Computed values

formula & symmetry & method & result \\
\hline
Ba$_2$MgCaSe$_4$ (barium magnesium calcium selenide) & P2/m & r2SCAN & crystallographic density D$_x$ 4.593 g/cm³; average nearest-neighbor distance 3.008 Å; lattice parameter along the a axis 7.567 Å; lattice constant b 4.363 Å; lattice parameter c 7.604 Å; β (conventional cell) 109.4 ° \\
In$_3$BP$_4$ & Amm2 & r2SCAN & crystallographic density D$_x$ 4.537 g/cm³; average nearest-neighbor distance 2.274 Å; lattice parameter along the a axis 3.944 Å; lattice constant b 7.886 Å; lattice parameter c 11.28 Å; average In-site bond length (4 nearest neighbors) 2.524 Å \\